| compound | functional | remark | calculated gap without tail states [eV] |
|---|---|---|---|
| amorphous Si20Ge13S67 | HSE06 hybrid DFT | a learned potential made the glass | 3.36 |